Computed values

Task: estimate the PET-OMAD-S (machine-learned potential) result for La$_2$NP [R$\bar{3}$m, #166] (ε$_{biax}$ = -1% in the (0001) plane) (remark: without LO-TO splitting).
Answer: highest Γ-point phonon frequency 400 cm⁻¹

Q: What does PBE give for InAlAsBi [Pmm2, #25] (remark: without LO-TO splitting)?
A: The highest Γ-point phonon frequency is 299 cm⁻¹.